Computed values

| Formula | Symmetry | System | Method | Remark | Result |
|---|---|---|---|---|---|
| SrV3O7 | Pmmn | double counting: fixed, bands: r2scan, kelvin: 600 | r2SCAN+DMFT at 600 K with a fixed double counting, paramagnetic | - | max. long-lived local moment mz (DMFT, PM phase) 1.00 μB; maximum DMFT instantaneous local moment √⟨m_z²⟩ 1.62 μB |
| Tm6IO12 | R-3, rhombohedral | - | DFT (r2SCAN) | 4f moments left out; the magnetic order is undecided | magnetic moment per atom 0.05 μB per atom |
| As2Te2S(100) | C2/m, monoclinic | - | r2SCAN+rVV10 | - | ionization potential (IP) 5.14 eV |
| Ba2InSbO6 | Fm-3m, cubic | - | QSGW with the vertex | - | bandgap Eg (QSGW + vertex) 4.09 eV; minimum direct band gap from QSGW with vertex corrections 4.09 eV |
| Ta3Nb2B6(010) | Cmmm, orthorhombic | - | DFT (r2SCAN) | - | surface energy σ 3.66 J/m² |
| CdIn4As4Se | R3m, rhombohedral | - | r2SCAN+rVV10 | without spin-orbit coupling | calculated bandgap energy 0.14 eV |
| BaSrF4 | I41/amd | - | DFT (r2SCAN) | - | bulk modulus B0 67 GPa |
| GdCoAl4 | Pmma | - | r2SCAN+DMFT at 600 K with a fixed double counting, paramagnetic | - | DMFT spectral gap in the paramagnetic state 0.0 eV; DFT+DMFT mass enhancement factor 1.09; DMFT Sommerfeld coefficient Cel/T per formula unit 4.6 mJ/(mol K²); maximum DMFT instantaneous local moment √⟨m_z²⟩ 1.28 μB; max. long-lived local moment mz (DMFT, PM phase) 0.04 μB |
| AgNi3O2F6 | P2/m, monoclinic | - | r2SCAN+U | - | crystallographic density Dx 5.19 g/cm³; energy above the convex hull of competing phases 146 meV atom⁻¹; N(EF) 0.29 per eV per atom |
| BiInS2 | Cmcm, orthorhombic | - | DFT (r2SCAN) | - | bulk modulus B0 31 GPa |
| NaSrP | P-62m | (11-21) surface | DFT (r2SCAN) | may be polar | surface energy σ 0.73 J/m² |
| Nd4ZnS3 | I4/mmm | - | DFT (r2SCAN) | - | modulus of elasticity in shear 46 GPa; elastic modulus (E) 116 GPa |
| HoCoAl2 | Cmcm, orthorhombic | - | DFT (r2SCAN) | - | crystallographic density Dx 6.68 g/cm³; energy above the convex hull of competing phases 8 meV atom⁻¹; N(EF) 0.72 per eV per atom |
| Mn2NbS6 | C2/m, monoclinic | - | the RPA on formation and cohesion (on r2SCAN's orbitals) | from α-Mn | energy of formation from the elements within the RPA -0.79 eV/atom |
| Hf2Zr3In3 | P63/mcm | - | DFT (r2SCAN) | - | crystallographic density Dx 8.90 g/cm³; energy above the convex hull of competing phases 39 meV atom⁻¹; atomisation energy per atom 4.92 eV/atom; N(EF) 0.66 per eV per atom |
| P4Se5 | Pna21 | - | r2SCAN+D4 | - | magnetic moment per atom 0.00 μB per atom |
| Ti2TcFe | Fm-3m, cubic | - | PBEsol+DMFT at 600 K with a fixed double counting | - | magnetic-ion contribution to the states at the poorer edge of the DMFT gap (0 if there is no gap or a wide band sets it) 0.00 %; DMFT lasting moment m averaged over the Fe sites 0.28 μB |
| Cu2In2Se3S | C2, monoclinic | - | DFT (r2SCAN) | - | crystallographic density Dx 5.49 g/cm³; energy above the convex hull of competing phases 2 meV atom⁻¹; atomisation energy per atom 3.47 eV/atom |
| TiV2O4 | Cmmm, orthorhombic | - | r2SCAN+U | - | bulk modulus B0 127 GPa |
| Ni2V8O15 | C2/c, monoclinic | - | r2SCAN+U | - | largest site-resolved magnetic moment 1.63 μB; magnetisation μ0M 0.47 T; unsigned degree of spin polarisation at EF 100 %; ferromagnetic stabilization energy relative to the lowest competing magnetic order -28 meV per magnetic atom |
| ThHg2Sn | P4/mmm | - | DFT (r2SCAN) | - | modulus of elasticity in shear 31 GPa; elastic modulus (E) 82 GPa |
| Zn2Sn2As3P(31-1) | C2, monoclinic | - | r2SCAN+rVV10 | may be polar | surface energy σ 0.93 J/m² |
| Te2O3F2 | P-1, triclinic | - | diffusion Monte Carlo on cohesion (with LDA's fixed nodes, against r2SCAN+rVV10) | - | ΔE_coh (DMC − DFT) -0.32 eV/atom |
| In2Se2S | R3m, rhombohedral | - | hybrid DFT (HSE06) | - | calculated bandgap energy 1.58 eV |